Computed values

compound	symmetry	system	method	electron affinity [eV]
SiGe	C2, #5	(100) facet, 3.5 Å thick hydrogen-passivated film	HSE06 hybrid DFT	2.23